V10CuAg (space group #12) | rev-vdW-DF2 | calculated band gap 0.00 eV
TiSe (space group P-6m2), on the lattice of TiS | HISS+SOC | calculated band gap 0.00 eV
Ta4Pt3 (space group #191), on the lattice of Ta4Co3 | optB86b-vdW | calculated band gap 0.00 eV
InSeF (space group #12) | HSE06+D3(BJ) | calculated band gap 1.98 eV
Ag3TiF7 (space group #160), -1% uniaxial strain along [11-20] | HSE12s | calculated band gap 3.82 eV
MgScMoO4 (space group #74) | HSE | calculated band gap 0.00 eV
Zr3B4 (space group #71) | HSE | calculated band gap 0.00 eV
KN3 (space group #166) | MS-PBEl | calculated band gap 4.65 eV
ordered Mg0.75Zn0.25O (space group #47), -3% uniaxial strain along [010], other dimensions held | HSE | calculated band gap 5.01 eV
ordered Ga0.5Al0.5N (space group #115), +0.8% biaxial strain in the (001) plane | QSGW (remark: doubtful: the differences between the cells may be largely numerical noise or rounding) | calculated band gap 4.90 eV
NaCdAs (space group P-6m2) | HSE | calculated band gap 0.00 eV
alpha-Ti | HSE12s+SOC | calculated band gap 0.00 eV [experiment: band gap = 0 eV (a metal, no gap)]